First-principles data

Within r2SCAN on HSE06 geometries, a W_{Hf}-Oᵢ pair in baddeleyite-type HfO₂ (charge +1, spin 1/2, about C1 symmetry, nucleus: Hf with 7 O at 2.05 to 2.27 Å, 3.05 Å from the atom with the most spin) (remark: this charge is never the stable one; the isotropic part lacks core polarization) is found to have a ¹⁷⁷Hf isotropic hyperfine parameter a_iso of -10.6 MHz and a ¹⁷⁷Hf dipolar HFC A_dip (A∥ = A_iso + 2A_dip) of -0.36 MHz.